DFT results

compound & space group & method & formation energy per atom [eV atom⁻¹] \\
\hline
Ba$_7$Ca$_8$Cu(O$_2$)$_{16}$ & P1 & PBE0 & -1.81 \\
LiSr2Mg2GaN4 & C2/m & r2SCAN & -0.79 \\